First-principles data

With HSE06 on r2SCAN geometries, we obtain for an In atom (bonded to 5 O; 3.77 Å from the defect) at an O vacancy (charge +2; the missing O was bonded to 2 In, 1 Ga and 1 Zn; nearest metals Zn at 2.2 Å, In at 2.5 Å, In at 2.6 Å, Ga at 3.0 Å and Ga at 3.3 Å) in amorphous InGaZnO4 with a low mass density of 5.53 g cm⁻³ (remark: such values missed their lab check, which had only other elements; a learned potential made the glass; includes a lasting rearrangement of the glass) a ¹¹⁵In C_Q of 336 MHz.